rev-vdW-DF2 gives Ba$_3$As$_2$P$_4$N$_8$O$_6$ in No. 2 (uniaxial strain ∥ [001]: +2.4%) a strain energy per atom of 3.784 meV/atom and a tension-positive uniaxial stress of 3.501 GPa. r2SCAN predicts that BaZrO3 in I4/mcm (+1.5% shear strain between [110] and [001]) has a strain energy per atom of 0.922 meV/atom and a τ$_{shear}$ of 1.334 GPa.